We ran HSE06 on r²SCAN geometries on an O atom (bonded to 1 In and 2 Ga; 3.08 Å from the defect) at an O vacancy (charge 0; the missing O was bonded to 1 In, 1 Ga and 1 Zn; nearest metals In at 1.7 Å, Zn at 2.0 Å, Ga at 2.1 Å, Zn at 2.8 Å and Ga at 3.1 Å) in amorphous InGaZnO4 (cooled at 3 K/ps) (remark: such values missed their lab check; a learned potential made the glass; it may ionize in a larger cell) and found that its nuclear quadrupole coupling constant C_Q of ¹⁷O is 4.79 MHz.